Calculated properties

Co2Ni2Cu3 (R-3m) / EAM (force field) / bulk modulus 149 GPa
YFe2Ga2C (P4/mmm), point defect Lu_{Y}, 1 out of 4 / hybrid DFT (HSE06) (remark: doubtful: it includes the strain energy of another functional's geometry) / ΔE_sub 0.23 eV
RuCo2Ni2Al5 (P4mm) / HSE12s / calculated band gap 0.00 eV
Sc2Ru3Al (Cmmm) / MS-B86bl (remark: doubtful: it includes the strain energy of another functional's geometry) / formation energy per atom -0.52 eV/atom